Calculated properties

With r2SCAN+rVV10+SOC, we obtain for PbSi2SnTe6 [P312, trigonal] (remark: doubtful: the cell and its end members may not have kept one structure) an enthalpy of mixing ΔH_mix from the P-31m end members SnSiTe3 and PbSiTe3 of -12.83 meV/atom.